amorphous Si3N4 with 4.3 NH2 and 4.3 NH per nm², reaction N-H* + Ru(tmm)(CO)3 → N-Ru(CO)3(tmm·H)* (Ru(tmm)(CO)3 = tricarbonyl(trimethylenemethane)ruthenium) at a full inhibitor layer of acetylacetone (enol) (bound by Hacac + NH2* → C5H7O2* + NH3; 3.4 per nm²), less one molecule per cell,, 1.16 nm² cell, gas at 10 Pa
functional: transition-state theory on ωB97M-V//r2SCAN+rVV10
remark: not checked against measurements; its edge-sharing tetrahedra may be unusually reactive; one patch of a glass that a learned potential made; the slab has a lower form; with estimated vibrations
log10[k(250 °C)/s⁻¹] for the adsorbed precursor state reacting: -15.7

gas-phase reaction AlH(CH3)Cl → AlCl + CH4
functional: transition-state theory on CCSD(T)//PBE0-D3(BJ) with Lindemann falloff
remark: the same calculation in ωB97M-V missed its lab check on main-group rates
log10(k/s⁻¹) at 300 °C and 100 Pa N2: -17.1

an isolated pair of neutral Ne and Zr atoms, lowest electronic state found, spin-unrestricted
functional: scalar-relativistic r2SCAN
spin-squared expectation value ⟨S²⟩ at 1.8 Å: 2.51
spin-squared expectation value ⟨S²⟩ at 2 Å: 6.00
spin-squared expectation value ⟨S²⟩ at 2.2 Å: 6.00
spin-squared expectation value ⟨S²⟩ at 2.4 Å: 6.00
spin-squared expectation value ⟨S²⟩ at 2.6 Å: 6.00
spin-squared expectation value ⟨S²⟩ at 2.8 Å: 6.00

gas-phase reaction Ir(C5Me5)(C2H4)2 → Ir(C2H4)2 + C5Me5
functional: a collision-limit estimate on ωB97M(2)//PBE0-D3(BJ)
remark: not checked against measurements; far from the other functionals
log10 of the upper-bound first-order rate constant (s⁻¹) in the high-pressure limit at 200 °C: -24.2
log10 of the upper-bound first-order rate constant (s⁻¹) in the high-pressure limit at 300 °C: -16.3
log10 of the upper-bound first-order rate constant (s⁻¹) in the high-pressure limit at 400 °C: -10.8